* SF$_{4}$ (space group P2/c): r2SCAN+rVV10 crystal density 2.24 g/cm3, cohesive energy (E$_{coh}$) 3.04 eV atom⁻¹
* As$_{2}$S (space group Cmcm): r2SCAN+rVV10 magnetic moment per atom 0.00 μ_B/atom
* VCoGa$_{2}$ (space group Pnma): r2SCAN largest local moment 1.80 μB, μ_0M_s 0.00 T, modulus of the electron spin polarization P(E$_{F}$) 0.00 %, energy by which FM order is favored over the best competing order -52 meV per magnetic atom
* Mn$_{3}$FeNi$_{6}$ (space group P4/mmm): r2SCAN (remark: the magnetic order is undecided) largest local moment 3.73 μB, μ_0M_s 1.86 T, modulus of the electron spin polarization P(E$_{F}$) 68 %, energy by which FM order is favored over the best competing order 0.0 meV per magnetic atom
* (10$\bar{1}$) FeCoSi$_{2}$ surface (space group P2$_{1}$/m): r2SCAN work function 4.96 eV
* Pb2ScNbO6 (space group R3): HSE06 enthalpy of formation -2.34 eV atom⁻¹
* Ti$_{4}$N$_{3}$ (space group I4/mmm): r2SCAN r2SCAN logarithmically averaged phonon energy ħω_log 29.1 meV, intrinsic London penetration depth calculated with r²SCAN 64 nm, coherence length ξ of the defect-free superconductor calculated with the r2SCAN functional 73 nm, Fermi-surface variation of the superconducting energy gap Δ calculated with r2SCAN 58 %, r2SCAN product λ⟨ω²⟩ of EPC constant and mean square phonon frequency 868 meV²
* MgHfTe$_{2}$Br$_{2}$ (space group P$\bar{3}$m1): r2SCAN+D4 volume per atom 29.8 A^3/atom
* (11$\bar{2}$0) WSb$_{6}$O$_{12}$ surface (space group R$\bar{3}$): r2SCAN ionization potential (IP) 5.88 eV
* Li$_{13}$Mg$_{3}$Pd$_{5}$Ge$_{5}$Te$_{3}$ (space group R3m): PBEsol crystal density 4.98 g/cm3, ΔE vs. competing phases 33 meV/atom, DOS at the Fermi level 0.24 per eV per atom
* (210) Cs$_{2}$KTlF$_{6}$ surface (space group Fm$\bar{3}$m): r2SCAN+rVV10 surface energy γ 0.50 J m⁻²
* Mo(PO$_{4}$)N (space group P4/n): r2SCAN+rVV10 magnetic moment per atom 0.00 μ_B/atom
* Ca$_{2}$TiNbO$_{6}$ (space group P2$_{1}$/c): r2SCAN+rVV10 volume per atom 11.6 A^3/atom
* Na$_{4}$UO$_{5}$ (space group I4/m): r2SCAN+rVV10 bulk elastic modulus 64 GPa
* Cd$_{2}$TeSe (space group P$\bar{4}$m2): r2SCAN+rVV10 magnetic moment per atom 0.00 μ_B/atom
* B$_{2}$AsP (space group P$\bar{4}$m2): HISS HISS-predicted energy gap 2.15 eV, computed HISS minimum direct gap minus fundamental gap 0.20 eV